DFT results

Within r²SCAN, Sc₂SnC MAX phase is found to have a phonon-limited resistivity at 300 K along the best direction of 24.74 μΩ cm, a ratio of the highest to the lowest resistivity by direction of 10.06, a phonon-limited resistivity at 77 K by Ziman's formula in r2SCAN of 6.91 μΩ cm, a rise of the phonon-limited resistivity with temperature at 300 K in r2SCAN of 0.36 % per K, a Drude lifetime of the electrons at 300 K in r2SCAN of 6.3 fs and a plasma energy in r2SCAN of 4.68 eV.